{"formula": "zinc-blende CdTe", "sg": "F-43m", "case": "+4.5% uniaxial strain along [110], other dimensions held", "xc": "r²SCAN", "mean distance to the nearest neighbour [Å]": 2.869, "shortest distance from Cd to its first shell of neighbours [Å]": 2.869, "longest distance from Cd to its first shell of neighbours [Å]": 2.898}
{"formula": "TiPd2O6", "sg": "P-31m, No. 162", "case": "lattice parameters set to ZrPd2O6 values", "xc": "r²SCAN", "mean distance to the nearest neighbour [Å]": 2.032, "mean distance from the Ti site to its 6 nearest neighbours [Å]": 2.047}
{"formula": "PdPtAgAl", "sg": "I4/mmm, No. 139", "case": "lattice parameters set to PdPtAgGa values", "xc": "r²SCAN", "mean distance to the nearest neighbour [Å]": 2.650, "mean distance from the Al site to its 12 nearest neighbours [Å]": 2.693}
{"formula": "NaSrGaF6", "sg": "P312, No. 149", "xc": "HSE06", "remark": "doubtful: two programs disagree under PBEsol", "mean distance to the nearest neighbour [Å]": 2.003}
{"formula": "tetragonal molybdenum dioxide", "case": "[110], [001] shear strain component = +3.6%", "xc": "r²SCAN", "mean distance to the nearest neighbour [Å]": 1.998, "shortest distance from O to its first shell of neighbours [Å]": 1.997, "longest distance from O to its first shell of neighbours [Å]": 2.061}
{"formula": "Ru2NiAl3", "sg": "P4/mmm, No. 123", "case": "lattice parameters set to Ru2RhAl3 values", "xc": "PBEsol", "mean distance to the nearest neighbour [Å]": 2.564, "mean distance from the Ni site to its 8 nearest neighbours [Å]": 2.563}
{"formula": "BaMgIn2", "sg": "Fm-3m, No. 225", "case": "lattice parameters set to CaMgIn2 values", "xc": "r²SCAN", "mean distance to the nearest neighbour [Å]": 3.201, "mean distance from the Ba site to its 8 nearest neighbours [Å]": 3.201}
{"formula": "Zr3MoAu2", "sg": "P4/mmm, No. 123", "case": "lattice parameters set to Zr3MoRh2 values", "xc": "r²SCAN", "mean distance to the nearest neighbour [Å]": 2.839, "mean distance from the Au site to its 14 nearest neighbours [Å]": 3.070}
{"formula": "In6P5Sb", "sg": "C222, No. 21", "case": "lattice parameters set to In6P5As values", "xc": "r²SCAN", "mean distance to the nearest neighbour [Å]": 2.553, "mean distance from the Sb site to its 4 nearest neighbours [Å]": 2.730}
{"formula": "nickel nitride", "sg": "P-6m2, No. 187", "case": "lattice parameters set to Mn3N values", "xc": "PBEsol", "mean distance to the nearest neighbour [Å]": 2.041, "mean distance from the Ni site to its first shell of neighbours [Å]": 2.304}
{"formula": "BaCaSnO4", "sg": "Cmcm, No. 63", "case": "lattice parameters set to BaSrSnO4 values", "xc": "HSE06", "mean distance to the nearest neighbour [Å]": 2.181, "mean distance from the Ca site to its 9 nearest neighbours [Å]": 2.801}
{"formula": "HgCu4", "sg": "I4/m, No. 87", "case": "ε = +2% along [110], all other strain components zero", "xc": "r²SCAN", "mean distance to the nearest neighbour [Å]": 2.577, "shortest distance from Cu to its first shell of neighbours [Å]": 2.548, "longest distance from Cu to its first shell of neighbours [Å]": 2.844}